Calculated properties

Crystal & Case & Functional & Remark & Result \\
\hline
(100)-oriented LiF surface & ligand transfer F* + Si(CH3)4 → CH3* + SiF(CH3)3, which hands CH3 to a top Li atom (originally bonded to 5 F), 1.18 nm² slab cell & rev-vdW-DF2//r2SCAN+rVV10 & not checked against measurements; includes a rearrangement after desorption & desorption energy (E$_{des}$) of the gas-phase product -0.66 eV \\
amorphous oxide with a metal composition of In:Ga:Zn = 2:1:2 & O atom (bonded to 2 In, 1 Ga and 1 Zn; 2.34 Å from the defect) at interstitial H (charge +1; as a hydroxyl; nearest metals Zn at 2.3 Å, Ga at 2.5 Å, Zn at 2.5 Å, In at 2.7 Å and Ga at 2.9 Å) & r2SCAN & such values missed their lab check; a learned potential made the glass & oxygen-17 quadrupolar coupling C_Q 2.25 MHz; η$_Q$ 0.80 \\